A Ga atom (bonded to 4 O; 3.23 Å from the defect) at interstitial H (charge -1; as H on metal; nearest metals Zn at 1.6 Å, In at 1.9 Å, Zn at 2.9 Å, In at 3.1 Å and Ga at 3.2 Å) in amorphous InGaZnO4 (cooled at 270 K/ps) was studied in r2SCAN (remark: such values missed their lab check; a learned potential made the glass; usually not the lowest form at this charge), where its NQCC C_Q for Ga-71 equals 18.0 MHz and its quadrupolar asymmetry equals 0.35.